Interstitial Au in galena (PbS) in Fm-3m was studied in DD-RSH-CAM + a hydrogenic model with r2SCAN's band mass (remark: a lower state may be missing; spin-orbit coupling matters here, and is left out; less sure for a partly filled d or f shell; this method missed its lab check), where its (0/+) defect level above the top of the valence band equals 0.59 eV and its donor ionization energy (0/+) equals 0.00 eV.
The C–Ti complex (CO–TiHf) in ordered Hf0.5Zr0.5O2 in No. 7 (polar orthorhombic phase, Hf and Zr in alternate (001) planes, charge -1, spin 1/2, on the O site with 2 Hf and 1 Zr at a mean 2.11 Å, about C1 symmetry, nucleus: Ti with 1 C at 1.90 Å and 6 O at 2.06 to 2.42 Å, part of the defect, 1.9 Å from the atom with the most spin) was studied in r2SCAN on HSE06 geometries (remark: this charge is never the stable one), where its spin-up minus spin-down electron count in the atom's Voronoi cell equals 0.090 electrons.
Within r2SCAN on HSE06 geometries, the B–Ga complex (BC–GaSi) in 4H-silicon carbide (4H polytype, charge -1, spin 1/2, on the hexagonal site of Si and the quasi-cubic site of C, about Cs symmetry, nucleus: C with 3 Si at 1.85 Å and 1 Ga at 1.98 Å, 3.31 Å from the atom with the most spin) (remark: in a test radical the isotropic part was over 25% off the all-electron value) is found to have an A_iso(¹³C) of 9.29 MHz and an axial component b of the carbon-13 hyperfine tensor (A∥ = a + 2b) of 4.15 MHz.
Within optB88-vdW//rev-vdW-DF2, the surface reaction O2(a) → 2 O(a) on rhodium (111) precovered with 1.3 hfac per square nanometre (1.57 nm² cell, hfac: hexafluoroacetylacetonate) (remark: the same calculation in rev-vdW-DF2 missed its lab check on clean surfaces' barriers; any barrier to entering the layer is left out) is found to have an apparent activation energy relative to the gas-phase reactant of -1.61 eV.